Si5GeN8 (I-4) | HSEsol (remark: doubtful: it includes the strain energy of another functional's geometry) | enthalpy of mixing ΔH_mix from the I-43d end members Si3N4 and Ge3N4 3.719 meV/atom
In6NP5 (P2) | B3LYP | calculated maximum bandgap in the neighbourhood of the Fermi energy 1.005 eV | calculated energy gap between occupied and unoccupied states 1.005 eV
WCu5(10-10) surface (P6322), film 11.6 angstroms in thickness | PBEsol | average DOS within approximately ±0.2 eV of the Fermi level 0.806 states/eV per atom
SrAg2Hg (Cmcm), (001) surface, 11.3 Å film | r2SCAN | average DOS within approximately ±0.2 eV of the Fermi level 0.502 states/eV per atom
Hf2ZrS6 (C2/m), 2D sheet, 2 layers thick | PBE+D3(BJ) | ⟨d_NN⟩ 2.544 Å | vertical distance between the top and bottom atoms 8.697 Å | mean interlayer spacing ⟨d⟩ 5.776 Å
Mn2ZrSnO6 (R3) | PBEsol (remark: not the ground state) | highest spin magnetic moment among all atomic sites 4.307 Bohr magnetons
ordered CrAs0.5Sb0.5(11-20) surface (P-6m2), film 7.6 angstroms in thickness | PBE | ⟨d_NN⟩ 2.539 Å | slab thickness between the outermost nuclei 6.405 Å | smallest interatomic separation 2.483 Å
BiSbSe3(100) surface (Pnma), film 17.4 angstroms in thickness | HSE06@PBE | E_vac − E_CBM 4.23 eV
HfSnSe3S, sheet | PBEsol (remark: doubtful: it includes the strain energy of another functional's geometry) | enthalpy of formation -0.81 eV/atom
zinc silicon nitride (R-3m) | PBEsol | atomic volume 8.6 Å³ per atom
HfTiSi4 (P2/c), neutral Ti-on-Hf antisite, 24-atom cell | PBE | average outward displacement of the defect's nearest neighbors -0.031 Å | maximum atomic displacement in the host lattice 0.063 Å
Ca2ZnN2(100) surface (I4/mmm), film 8.9 angstroms in thickness | PBEsol | ⟨d_NN⟩ 2.009 Å | slab thickness between the outermost nuclei 7.191 Å | smallest interatomic separation 1.815 Å